aqueous cleavage of the Si-O bond of Si(CH2NH2)(OH)2-OSiH3 (a cluster model of a low-k film or a silane's monolayer) by HF with H3O⁺, reactants plus 3 explicit H2O, preformed etchant complex conc. 1 M, associative mechanism by r²SCAN-D4/SMD//B3LYP-D4 (remark: this method missed its lab check; the change with temperature is unreliable) => per-bond log10 TST rate (rate in s⁻¹) for 1 M preassociated etchant at T = 80 °C 9.0
amorphous In-Ga-Zn oxide (In:Ga:Zn = 5:1:3), O atom (bonded to 2 Ga and 1 Zn; 3.09 Å from the defect) at an O vacancy holding one H (charge -1; as H on metal; the missing O was bonded to 1 Ga and 2 Zn; nearest metals Zn at 2.0 Å, Zn at 2.0 Å, Ga at 2.1 Å, In at 2.6 Å and Ga at 3.3 Å) by LAK on r²SCAN geometries (remark: such values missed their lab check; a learned potential made the glass; metals trap two of the electrons, and in HSE06 such forms are almost never as stable as charge +1) => ¹⁷O quadrupolar coupling constant C_Q 5.46 MHz
diffusion of the Ni self-interstitial along the Σ5 (210)[001] symmetric tilt grain boundary in fluorite NiSi2 by r²SCAN (remark: not checked against measurements; a path might leave an antisite behind) => migration barrier Em, [001] direction 1.88 eV, migration barrier Em, [1-20] direction 1.88 eV, lowest-direction migration energy relative to bulk 0.19 eV, migration barrier in the easiest direction minus the bulk's, plus the segregation energy -2.31 eV
rutile (TiO2), carbon interstitial defect by r²SCAN (remark: a lower state may be missing) => number of unpaired electrons per defect of charge +4 0.0, number of unpaired electrons per defect of charge +3 1
the reaction Ru(CH3)F4* → RuF4* + CH3* on Ru(0001) by r²SCAN+rVV10//rev-vdW-DF2 (remark: this method puts whole depositions too far uphill) => surface reaction energy ΔE, each adsorbate in its own cell -0.51 eV
the reaction CH3C(O)O* + O* → CH2C(O)O* + OH* on Mo(321) by rev-vdW-DF2 (remark: this method missed its lab check) => activation barrier with respect to the separately adsorbed reactants 1.22 eV
EtNH2 adsorbed on bare CoSi2(111), ending in a Si-Co-Si trilayer, not dissociated, surface concentration 0.91E14 cm-2 by vdW-DF2 (remark: not checked against measurements) => adsorption energy E_ads (negative = exothermic) -0.84 eV
amorphous SiO2 film surface with an areal OH density of 4.1/nm², reaction O-H* + Ru(dmpd)2 → O-Ru(dmpd)* + Hdmpd (Ru(dmpd)2 = bis(2,4-dimethylpentadienyl)ruthenium) at a full inhibitor layer of acetic acid (bound by AcOH + OH* → C2H3O2* + H2O; 3.4 per nm²), less one molecule per cell,, in-plane cell area 1.45 nm² by HSE06-D3(BJ)//r²SCAN+rVV10 (remark: not checked against measurements; a lower path may exist; a spectator ligand has slipped on or left its metal; an unconfirmed saddle; one patch of a glass that a learned potential made; the slab has a lower form) => transition-state energy referenced to the reactants at infinite separation 1.37 eV, surface reaction barrier starting from the adsorbed state 2.23 eV, increase in TS energy caused by the inhibitor, relative to the uninhibited surface, each at its best site 1.19 eV
gas-phase dissociative electron attachment e⁻ + AlH(nBu) → AlH + nBu⁻ by B2GP-PLYP-D3(BJ)//ωB97X-D3(BJ) (remark: not checked against measurements) => thermochemical reaction threshold ΔE(0 K) 1.88 eV
amorphous InGaZnO4 generated with a cooling rate of 3 K/ps, O atom (bonded to 1 In, 1 Ga and 1 Zn; to 1 In, 1 Ga and 2 Zn without the defect; 1.93 Å from the defect) at interstitial H (charge -1; as a hydroxyl; nearest metals Ga at 2.4 Å, Ga at 2.5 Å, Zn at 2.5 Å, Ga at 2.6 Å and In at 2.7 Å) by HSE06 on r²SCAN geometries (remark: such values missed their lab check; a learned potential made the glass; metals trap two of the electrons, and in HSE06 such forms are almost never as stable as charge +1; includes a lasting rearrangement of the glass) => ¹⁷O quadrupolar coupling constant C_Q -3.87 MHz
an isolated pair of neutral Cr and Ge atoms, lowest electronic state found, the interaction energy over the bare nuclei's repulsion by scalar-relativistic r²SCAN (remark: not checked against measurements) => φ(r = 0.25 Å) 0.186, φ(r = 0.3 Å) 0.145, φ(r = 0.35 Å) 0.116, φ(r = 0.4 Å) 0.0925, φ(r = 0.45 Å) 0.0719, φ(r = 0.5 Å) 0.0565
am-Al2O3 with a surface OH concentration of 7.2 per nm², B atom (bonded to 3 F, and to O of the surface) of intact adsorbed BF3, coverage 0.90 × 10¹⁴ cm⁻² by HSE06 ΔSCF on r²SCAN+rVV10 geometries (remark: its lab check passed, but had no case like this; one small patch, and a learned potential made the glass; the surface is metastable, as it has a lower form; a bond of the surface opens) => B 1s BE (vs. E_vac of the adsorbate-free surface, one-point calibration to experiment) 199.58 eV
gas-phase pre-insertion complex of TaBr5 and SiCl2 leading to Ta(SiBrCl2)Br4, multiplicity: singlet by PBE0-D3(BJ)//ωB97X-D3(BJ) (remark: not checked against measurements) => enthalpy change from the free reactants at 298 K -79.7 kJ/mol
an isolated pair of neutral Ni and Cs atoms, lowest electronic state found, positive if the Cs end is positive by scalar-relativistic r²SCAN => dipole moment at a separation of 1.3 Å 4.04 D, dipole moment at a separation of 1.4 Å 4.38 D, dipole moment at a separation of 1.5 Å 4.66 D, dipole moment at a separation of 1.6 Å 4.91 D, dipole moment at a separation of 1.8 Å 5.34 D, dipole moment at a separation of 2 Å 5.70 D
diamond cubic Si, substitutional yttrium atom by HSE06 (remark: not checked against measurements) => highest stable charge state 1 e, lower end of the stable charge-state range -1 e
gas-phase reaction SiH3(hmds) → SiH3 + hmds, hmds: bis(trimethylsilyl)amido by r²SCAN-D4//PBE0-D3(BJ) (remark: not checked against measurements) => reaction enthalpy for bond cleavage at 298 K 413.1 kJ/mol
beta-Ga2O3 (C2/m), Nb on Ga's site, octahedral Ga site, charge +2 by HSE06 => 5th to 6th shortest Nb–O interatomic distance 2.10 Å, radial spring constant between niobium and the 5th to 6th closest oxygen atoms 2.4 eV/Å²
the reaction SiCl3OCH(CH2N(CH3)2)(CH3)* → SiCl2OCH(CH2N(CH3)2)(CH3)* + Cl* on Ni/Si-terminated NiSi(111) by optB88-vdW//rev-vdW-DF2 (remark: the same calculation in rev-vdW-DF2 missed its lab check; it probably has a faster way to split) => reaction barrier measured from the adsorbed reactant 1.01 eV, transition-state level on the energy profile, with the gas-phase reactant as zero -0.61 eV
Cu(111) (clean surface), ordered monolayer of the thiol C10H5F17S (R-SH → RS* + ½ H2, R = 1H,1H,2H,2H-perfluorodecyl), 2.6 molecules per square nanometre, with 1 in the computational cell by rev-vdW-DF2 (remark: without the metal adatoms that real thiolates bind) => number of gauche defects in the tails 1 per cell, average number of bonds between adsorbate and surface, Nb 3 per molecule, mean bonding distance between sulfur in the molecule and copper in the surface 2.45 Å
gas-phase dissociation LaCp2 → LaCp + Cp by ωB97M-V//ωB97X-D3(BJ) (remark: not checked against measurements; a ground state's spin is unsure; spin-contaminated) => BDE(0 K) 4.25 eV
amorphous indium gallium oxide with an atomic In:Ga ratio of 1:1, O atom (bonded to 4 In; 2.68 Å from the defect) at interstitial H (charge -1; as H on metal; nearest metals Ga at 1.6 Å, In at 1.8 Å, Ga at 3.3 Å, In at 3.3 Å and In at 3.5 Å) by HSE06 on r²SCAN geometries (remark: such values missed their lab check; a learned potential made the glass; usually not the lowest form at this charge; includes a lasting rearrangement of the glass) => ¹⁷O quadrupolar coupling constant C_Q -2.25 MHz
gaseous TeHEt, name: ethylhydridotellurium by PBE0-D3(BJ)//ωB97X-D3(BJ) (remark: not checked against measurements) => IP_vert 8.19 eV, adiabatic ionisation energy 8.16 eV, adiabatic electron affinity for forming the anion as weakly bound fragments 0.03 eV, VDE of the anion (dissociated into weakly bound fragments) 2.10 eV
bimolecular gas-phase O-transfer step from MoO2Br2 + CO to MoOBr2 + CO2 by PBE0-D3(BJ)//ωB97X-D3(BJ) (remark: the same calculation in ωB97M-V missed its lab check on transition metals' reaction enthalpies) => 298 K reaction enthalpy 11.2 kJ/mol
gaseous SnMe3(NHtBu), name: (tert-butylamido)trimethyltin by ωB97M-V//ωB97X-D3(BJ) => N 2p character of the vertically ionized orbital 75 %, C 2p character of the vertically ionized orbital 16 %, r_rms of the orbital vacated on vertical ionisation 1.7 Å
Cu2O(100) with 5.6 bridging OH per nm² (a model of copper's native oxide), reaction [C2H5O]* + HfCl4 → Cl* + [C2H5O]HfCl3 at a full inhibitor layer of ethanol (bound by EtOH + OH* → C2H5O* + H2O; 5.6 per nm²), 1.43 nm² cell by r²SCAN+rVV10 (remark: an unconfirmed saddle) => interatomic distance between the reacting hafnium and oxygen atoms at the transition state 3.41 Å, interatomic distance between the reacting chlorine and copper atoms at the transition state 3.45 Å, interatomic distance between the reacting hafnium and chlorine atoms at the transition state 2.31 Å, interatomic distance between the reacting oxygen and copper atoms at the transition state 1.88 Å
product complex for the gas-phase ligand-exchange reaction VOCl3 + Zn(C2H5)2 → VO(C2H5)Cl2 + Zn(C2H5)Cl, multiplicity: singlet by PW6B95-D3(BJ)//ωB97X-D3(BJ) (remark: not checked against measurements) => enthalpy change from the free reactants at 298 K -96.1 kJ/mol
substitutional B at a site 4.4 Å below the W(110) surface, optimized geometry has B off its nominal site by rev-vdW-DF2 (remark: this method missed its lab check on pure metals) => substitutional incorporation energy (B source: gaseous BH3 minus 3/2 H2, W sink: crystalline W) 1.47 eV
Mo-site P at the commensurate MoSi2(110)/TaN(0001) heterointerface, with tetragonal MoSi2 and Ta-terminated TaN of WC type, area per solute 0.71 nm², supercell with 4:9 surface cells, rotation angle 0.1°, in-plane strains in TaN of 2.8% and 2.5% by PBEsol (remark: not checked against measurements; an idealized interface, with no sites tried inside the TaN) => lowest segregation energy, referenced to a substitutional site in bulk MoSi2 (negative values favour segregation) -3.62 eV
4H-SiC(0001), with one OH on each top Si atom, surface O atom (bonded to H and Si, and to Al of the adsorbate; level with the adsorbate-free surface's top heavy atom; one of 3 alike) beside intact adsorbed AlCl3, coverage 1.02 per nm² by r²SCAN ΔSCF on r²SCAN+rVV10 geometries (remark: its lab check passed, but had no case like this; an idealized termination) => O 1s BE (vs. E_vac of the adsorbate-free surface, one-point calibration to experiment) 537.76 eV
uncovered amorphous HfO2 surface, reaction Hf(CH3COO)2* + CH3COOH(g) → Hf(CH3COO)3* + H* (on O) at a top Hf atom (originally bonded to 5 O), 1.19 nm² slab cell by RPBE//r²SCAN+rVV10 (remark: not checked against measurements; a state may be metastable; one patch of a glass that a learned potential made) => ligand-uptake reaction energy 0.20 eV
single Cs atom on freestanding graphene with a divacancy whose 4 edge carbons each bind a single H, relaxed adsorption geometry by r²SCAN+rVV10 (remark: the spin state depends on the k-mesh) => Hirshfeld spin moment of Cs 0.01 μB, N↑ − N↓ 0.95 μB
amorphous Si3N4 with surface densities of 4.3 NH2 and 4.3 NH per nm², HfCl4 adsorbed on a full inhibitor layer of trichloro(propyl)silane (bound by Si(nPr)Cl3 + H* → SiC3H7Cl2* + HCl; 2.6 per nm²), less one molecule per cell,, in-plane cell area 1.16 nm² by transition-state theory on r²SCAN+rVV10 (remark: not checked against measurements; one patch of a glass that a learned potential made; the slab has a lower form; with estimated vibrations) => log10[k_des,mol (s⁻¹)] at 150 °C 12.4